shandite-type Ni3Pb2Se2 (R-3m, #166); r2SCAN+rVV10; D_calc: 9.60 g/cm³; energy above the convex hull of competing phases: 105 meV per atom; E_coh per atom: 4.04 eV atom⁻¹; DOS at the Fermi level: 0.50 per eV per atom
Sr14C38P7 (P-3, #147); r2SCAN; D_calc: 3.50 g/cm³; E_coh per atom: 6.15 eV atom⁻¹; DOS at the Fermi level: 0.18 per eV per atom
NaLaCdO3 (Imm2, #44); r2SCAN; D_calc: 6.11 g/cm³; E_coh per atom: 4.75 eV atom⁻¹
Ho(NO3)3 (P2_1/c, #14); r2SCAN+D4; D_calc: 3.67 g/cm³; energy above the convex hull of competing phases: -96 meV per atom
Ba2TiSnO6 (Amm2, #38); r2SCAN+rVV10; D_calc: 6.62 g/cm³; energy above the convex hull of competing phases: 2 meV per atom; E_coh per atom: 5.99 eV atom⁻¹
Mn3AgAu (I4mm, #107); r2SCAN; D_calc: 9.74 g/cm³; energy above the convex hull of competing phases: 40 meV per atom; E_coh per atom: 3.36 eV atom⁻¹; DOS at the Fermi level: 0.34 per eV per atom
Co3Ge7 (Im-3m, #229); r2SCAN; D_calc: 7.90 g/cm³; energy above the convex hull of competing phases: 102 meV per atom; E_coh per atom: 4.09 eV atom⁻¹; DOS at the Fermi level: 0.17 per eV per atom
Ti3MoC4 (Pmmm, #47); PBE; D_calc: 5.87 g/cm³; energy above the convex hull of competing phases: 5 meV per atom; E_coh per atom: 7.35 eV atom⁻¹; DOS at the Fermi level: 0.37 per eV per atom
Tl2MgCl2F2 (I4/mmm, #139); r2SCAN+rVV10; D_calc: 6.28 g/cm³; energy above the convex hull of competing phases: 147 meV per atom; E_coh per atom: 3.77 eV atom⁻¹
Sc3B4S (R-3m, #166); r2SCAN; D_calc: 3.71 g/cm³; energy above the convex hull of competing phases: 66 meV per atom; E_coh per atom: 6.12 eV atom⁻¹; DOS at the Fermi level: 0.34 per eV per atom
chalcopyrite CuGaSe2 (I-42d); r2SCAN; D_calc: 5.53 g/cm³; energy above the convex hull of competing phases: -42 meV per atom; E_coh per atom: 3.52 eV atom⁻¹ [experiment: density = 5.56 g/cm³ (chalcopyrite), cohesive energy = 3.456 eV per atom (mass spectrometry)]
CsB3O5 (P41); r2SCAN; D_calc: 2.95 g/cm³; energy above the convex hull of competing phases: 26 meV per atom; E_coh per atom: 6.28 eV atom⁻¹ [experiment: CsB3O5 (P212121): density = 3.357 g/cm³ (single crystal, calculated from X-ray cell)]
CsCu2Cl3 (Cmcm, #63); r2SCAN+rVV10; D_calc: 4.14 g/cm³; energy above the convex hull of competing phases: 31 meV per atom; E_coh per atom: 3.37 eV atom⁻¹
MgNiAs (P4/nmm, #129); r2SCAN; D_calc: 5.68 g/cm³; energy above the convex hull of competing phases: 10 meV per atom; E_coh per atom: 3.59 eV atom⁻¹; DOS at the Fermi level: 0.51 per eV per atom
ordered Mg0.5Hg0.5Se (P-4m2, #115); r2SCAN+rVV10; D_calc: 5.79 g/cm³; energy above the convex hull of competing phases: 37 meV per atom; E_coh per atom: 2.82 eV atom⁻¹
CsSn2Cl5 (I4/mcm, #140); r2SCAN+rVV10; D_calc: 3.79 g/cm³; energy above the convex hull of competing phases: -12 meV per atom; E_coh per atom: 3.33 eV atom⁻¹
RbNbIF5 (P1, #1); r2SCAN; D_calc: 3.39 g/cm³; E_coh per atom: 4.55 eV atom⁻¹
Zr2Al (I4/mmm, #139); PBE; D_calc: 5.57 g/cm³; energy above the convex hull of competing phases: 92 meV per atom; E_coh per atom: 5.56 eV atom⁻¹; DOS at the Fermi level: 0.86 per eV per atom [experiment: Zr2Al (phase not stated): density = 5.654 g/cm³ (X-ray density)]
InSeBr (C2/m); r2SCAN+rVV10; D_calc: 5.40 g/cm³; energy above the convex hull of competing phases: 28 meV per atom; E_coh per atom: 3.10 eV atom⁻¹ [experiment: InSeBr (CdCl2 type, R-3m): density = 5.11 g/cm³ (experimental density, not X-ray)]
CaBeSi (P-6m2, #187); r2SCAN+rVV10; D_calc: 2.25 g/cm³; energy above the convex hull of competing phases: 52 meV per atom; E_coh per atom: 4.02 eV atom⁻¹; DOS at the Fermi level: 0.35 per eV per atom
RbAlH4 (F-43m, #216); r2SCAN; D_calc: 1.44 g/cm³; energy above the convex hull of competing phases: 112 meV per atom; E_coh per atom: 2.45 eV atom⁻¹
dihafnium silicide (I4/mcm, #140); r2SCAN; D_calc: 11.50 g/cm³; energy above the convex hull of competing phases: -90 meV per atom; DOS at the Fermi level: 0.38 per eV per atom [experiment: density = 11.7 g/cm³ (tetragonal, calculated from lattice constants)]
KNi2In6Ga3 (P6/mmm, #191); r2SCAN; D_calc: 6.89 g/cm³; E_coh per atom: 3.00 eV atom⁻¹; DOS at the Fermi level: 0.249 per eV per atom
LiCuBe (Imma, #74); r2SCAN; D_calc: 3.82 g/cm³; E_coh per atom: 3.09 eV atom⁻¹; DOS at the Fermi level: 0.27 per eV per atom
ZrIBr (Pnma, #62); r2SCAN+rVV10; D_calc: 5.71 g/cm³; energy above the convex hull of competing phases: -3 meV per atom; E_coh per atom: 4.25 eV atom⁻¹
potassium disilicate (C2/c, #15); r2SCAN; D_calc: 2.68 g/cm³; E_coh per atom: 5.45 eV atom⁻¹ [experiment: K2Si2O5 (amorphous): density = 2.468 g/cm³]
CaY5P4 (P-3m1, #164); PBEsol; D_calc: 3.95 g/cm³; DOS at the Fermi level: 0.29 per eV per atom
high-temperature monoclinic bismuth phosphate; r2SCAN+D4; D_calc: 6.30 g/cm³; energy above the convex hull of competing phases: 5 meV per atom [experiment: density = 6.323 g/cm³]
GaAl2AsSe3 (Cm, #8); r2SCAN+rVV10; D_calc: 4.28 g/cm³; energy above the convex hull of competing phases: 47 meV per atom; E_coh per atom: 3.89 eV atom⁻¹
Ba2Cu2ThS5 (C2/m); r2SCAN; D_calc: 5.49 g/cm³; energy above the convex hull of competing phases: -48 meV per atom; E_coh per atom: 5.07 eV atom⁻¹
Al2PBr3 (P2_1/m, #11); r2SCAN+rVV10; D_calc: 3.06 g/cm³; energy above the convex hull of competing phases: 108 meV per atom; E_coh per atom: 3.55 eV atom⁻¹
Y2PtH4 (I4/mmm, #139); r2SCAN; D_calc: 7.63 g/cm³; energy above the convex hull of competing phases: 48 meV per atom; E_coh per atom: 4.12 eV atom⁻¹; DOS at the Fermi level: 0.34 per eV per atom